DFT results

compound  system  method  remark  quadrupole coupling C_Q of ¹⁷O [MHz]  field-gradient asymmetry η
amorphous Ga2O3 (a-Ga2O3)  O atom (of a hydroxyl; neighbours Ga at 1.91 Å (which has 5 O), Ga at 1.98 Å (6 O); H at 0.968 Å; 0.97 Å from the defect) at interstitial H (charge -1; as a hydroxyl; nearest metals Ga at 2.4 Å, Ga at 2.6 Å, Ga at 2.8 Å, Ga at 2.8 Å and Ga at 2.9 Å)  LAK on r²SCAN geometries  such values missed their lab check; a learned potential made the glass; metals trap two of the electrons  -7.37  0.51
amorphous multicomponent oxide with In, Ga and Zn cations in a mole ratio of 4:1:1  O atom (bonded to 4 In at 2.05 to 2.51 Å), defect-free, quenched sample 7  DFT-r2SCAN  such values missed their lab check; a learned potential made the glass  2.65  0.80
amorphous multicomponent oxide with In, Ga and Zn cations in a mole ratio of 1:1:2  O atom (bonded to 3 In and 1 Zn at 1.96 to 2.25 Å), defect-free, quenched sample 8  DFT-r2SCAN  such values missed their lab check; a learned potential made the glass; the sign means little, as η is near 1  -1.41  0.95
In-Zn-O in the amorphous phase (In:Zn at. ratio 1:3)  O atom (bonded to 1 In and 3 Zn; 2.86 Å from the defect) at an O vacancy with one H 3.2 Å away (charge -1; as H on metal; the missing O was bonded to 4 Zn; the metals nearest to the vacant site are Zn at 1.5 Å, Zn at 1.6 Å, Zn at 2.0 Å, Zn at 2.7 Å and Zn at 3.2 Å)  DFT-r2SCAN  such values missed their lab check; a learned potential made the glass; it may ionize in a larger cell; metals trap two of the electrons, and in HSE06 such forms are almost never as stable as charge +1  1.47  0.37